{"formula": "K2Al2Se3S", "sg": "P1, No. 1", "xc": "DFT (LDA)", "remark": "doubtful: it includes the strain energy of another functional's geometry", "energy of mixing from KAlS2 and KAlSe2 in the C2 structure [meV/atom]": 4.238}